Calculated properties

## TiN(111) terminated by a full O overlayer where the next N plane would sit, with one H per three O, tetrakis(ethylmethylamido)hafnium adsorbed, in-plane cell area 1.62 nm²
r2SCAN+rVV10 results
nearest-neighbour distance from the molecule's N to surface H: 1.81 Å
maximum relative elongation of the molecule's Hf–N bonds on adsorption: 3 %
net molecular charge in the adsorbed state (Bader partitioning): 0.10 e

## clean Ru(0001) surface, imidazole adsorbed, in-plane cell area 1.01 nm²
rev-vdW-DF2//r2SCAN+rVV10 results
remark: this method missed its lab check on desorption
molecular ΔE$_{ads}$ (negative for binding): -1.70 eV

## amorphous SiO2 with 4.1 OH per nm², reaction [C6H5O]* + MoCl5 → Cl* + [C6H5O]MoCl4 at a full inhibitor layer of phenol (bound by phenol + OH* → C6H5O* + H2O; 4.1 per nm²), 1.45 nm² cell
r2SCAN+rVV10 results
remark: one patch of a glass that a learned potential made; the slab has a lower form
reacting Mo···O separation at the transition state: 2.02 Å
reacting Cl···Si separation at the transition state: 2.17 Å
reacting Mo···Cl separation at the transition state: 2.53 Å
reacting O···Si separation at the transition state: 2.28 Å

## a-HfO$_{2}$ (6.7 OH/nm²), reaction [C4H9S]* + ZrCl4 → Cl* + [C4H9S]ZrCl3 at a full inhibitor layer of butanethiol (bound by BuSH + OH* → C4H9S* + H2O; 3.3 per nm²), in-plane cell area 1.19 nm²
r2SCAN+rVV10 results
remark: not checked against measurements; in the adsorbed product the ligand only bridges to the surface; one patch of a glass that a learned potential made
reaction energy to the adsorbed products, relative to the separated reactants: -1.02 eV

## clean W(110) surface, reaction MoO2(acac)2 → C10H13MoO6* + H* (by C-H scission; MoO2(acac)2 = bis(acetylacetonato)dioxomolybdenum) at a full inhibitor layer of (dimethylamino)trimethylsilane (bound by SiMe3(NMe2) → SiC5H14N* + ½ H2; 2.0 per nm²), in-plane cell area 1.48 nm²
r2SCAN+rVV10 results
q$_{B}$(reacting W, TS) from Bader charge analysis: 0.08 e
q$_{B}$(reacting C, TS) from Bader charge analysis: -0.11 e
q$_{B}$(reacting H, TS) from Bader charge analysis: -0.19 e

## clean Cu(100) surface, reaction RuO4 → RuO3* + O*, in-plane cell area 1.01 nm²
rev-vdW-DF2//r2SCAN+rVV10 results
remark: not checked against measurements; the path was followed in a higher electronic state
ΔE$_{rxn}$ (separated reactants → adsorbed products, surface annealed): -3.15 eV